First-principles data

Q: What does r2SCAN+D3(BJ) give for C₉H₇N₃OTe (space group P-1)?
A: The cell volume per atom is 11.0 A^3/atom.

Task: estimate the MACE-MPA-0 (machine-learned potential) result for FeCo₃Pt₃ (space group R3m).
Answer: Voigt–Reuss–Hill shear modulus 88.73 GPa, modulus of elasticity (Hill average) 233.9 GPa, C11 376.4 GPa, C12 165.6 GPa, C13 127.8 GPa and C33 340.7 GPa